Simulation summary

a-In–Ga–Zn–O with cation ratio In:Ga:Zn = 1:4:1, O atom (bonded to 3 Ga at 1.84 to 1.91 Å), quenched sample no. 5, free of defects; DFT-r2SCAN (remark: such values missed their lab check; a learned potential made the glass); electric quadrupole coupling constant C_Q of the O-17 nucleus: 6.11 MHz; η (EFG): 0.23
a-In–Ga–Zn–O with cation ratio In:Ga:Zn = 3:2:1, O atom (bonded to 2 In and 1 Ga; 3.57 Å from the defect) at interstitial H (charge -1; as H on metal; nearest metals Ga at 1.6 Å, Ga at 2.9 Å, In at 3.0 Å, Zn at 3.5 Å and Ga at 3.5 Å); DFT-r2SCAN (remark: such values missed their lab check; a learned potential made the glass; usually not the lowest form at this charge); electric quadrupole coupling constant C_Q of the O-17 nucleus: 4.35 MHz; η (EFG): 0.24
amorphous In-Ga-Zn oxide (In:Ga:Zn = 2:1:2), O atom (bonded to 2 In and 1 Zn; 3.30 Å from the defect) at an O vacancy holding two H (charge 0; as two H on metals; the missing O was bonded to 1 In, 1 Ga and 1 Zn; nearest metals Ga at 1.7 Å, Zn at 2.1 Å, In at 2.2 Å, Zn at 3.4 Å and Ga at 3.5 Å); LAK on r2SCAN geometries (remark: such values missed their lab check; a learned potential made the glass); electric quadrupole coupling constant C_Q of the O-17 nucleus: 2.78 MHz
a-In–Ga–Zn–O with cation ratio In:Ga:Zn = 2:1:3, O atom (bonded to 1 In and 2 Zn at 1.85 to 2.06 Å), quenched sample no. 6, free of defects; HSE06 on r2SCAN geometries (remark: such values missed their lab check; a learned potential made the glass); electric quadrupole coupling constant C_Q of the O-17 nucleus: 5.34 MHz
amorphous ternary oxide containing indium and gallium in a mole ratio of 1 to 5, O atom (bonded to 3 Ga; 3.91 Å from the defect) at interstitial H (charge -1; as H on metal; nearest metals Ga at 1.5 Å, In at 2.5 Å, Ga at 2.8 Å, Ga at 2.9 Å and Ga at 3.2 Å); LAK on r2SCAN geometries (remark: such values missed their lab check; a learned potential made the glass; usually not the lowest form at this charge); electric quadrupole coupling constant C_Q of the O-17 nucleus: 6.07 MHz
amorphous Ga-Zn oxide (Ga:Zn = 5:1), O atom (bonded to 3 Ga; 1.56 Å from the defect) at interstitial H (charge +1; as a hydroxyl; nearest metals Ga at 2.4 Å, Zn at 2.5 Å, Zn at 2.5 Å, Ga at 2.6 Å and Ga at 2.8 Å); HSE06 on r2SCAN geometries (remark: such values missed their lab check; a learned potential made the glass; the sign means little, as η is near 1); electric quadrupole coupling constant C_Q of the O-17 nucleus: -3.95 MHz
amorphous ternary oxide containing gallium and zinc in a mole ratio of 1 to 1, O atom (bonded to 2 Ga and 2 Zn; to 2 Ga and 1 Zn without the defect; 3.81 Å from the defect) at an O vacancy (charge +2; the missing O was bonded to 1 Ga and 3 Zn; nearest metals Ga at 2.2 Å, Zn at 2.7 Å, Zn at 2.8 Å, Zn at 2.8 Å and Zn at 3.1 Å); DFT-r2SCAN (remark: such values missed their lab check; a learned potential made the glass; includes a lasting rearrangement of the glass; the sign means little, as η is near 1); electric quadrupole coupling constant C_Q of the O-17 nucleus: 4.99 MHz; η (EFG): 0.90
amorphous ternary oxide containing gallium and zinc in a mole ratio of 1 to 5, O atom (bonded to 2 Ga and 1 Zn; 2.87 Å from the defect) at an O vacancy (charge +2; the missing O was bonded to 1 Ga and 2 Zn; nearest metals Zn at 2.2 Å, Zn at 2.3 Å, Ga at 2.7 Å, Ga at 3.1 Å and Zn at 3.3 Å); HSE06 on r2SCAN geometries (remark: such values missed their lab check; a learned potential made the glass; includes a lasting rearrangement of the glass); electric quadrupole coupling constant C_Q of the O-17 nucleus: 5.02 MHz